- BaNi2PAs (P4mm), AFM stacking of FM (001) layers: rVV10 density of states within about 0.4 eV of the Fermi energy 0.634 states/eV per atom, maximum site-projected spin moment 0.327 μB
- Cd2SSe (P3m1), -1.5% biaxial strain in the (11-20) plane: MACE-MPA-0 (machine-learned potential) (remark: without LO-TO splitting) top zone-centre optical mode 245 cm⁻¹
- BaGaGeH (P3m1): HSE06 hybrid DFT calculated Eg^dir 0.975 eV
- ordered PbSe0.5Te0.5 (P4mm), [001] axis strained uniaxially by +0.5%: MACE-MPA-0 (machine-learned potential) cell volume per atom 33.5 Å³ per atom
- PbHfSi3O9 (P-6c2): BLYP harmonic mean of the directional hole effective masses 1.262 m0
- CaMnF4 (I4/mcm): PBEsol+U net magnetization 0.83 Bohr magnetons per atom
- MnPd2 (Pnma), +1% uniaxial strain along [001]: CHGNet 0.3.0 (machine-learned potential) (remark: doubtful: it relaxed to a cell whose proportions differ from the given one's by over 8%) cell volume per atom 15.2 Å³ per atom
- InGa2AlO6 (Cm): DFT-LDA (remark: doubtful: it includes the strain energy of another functional's geometry) heat of formation -2.29 eV per atom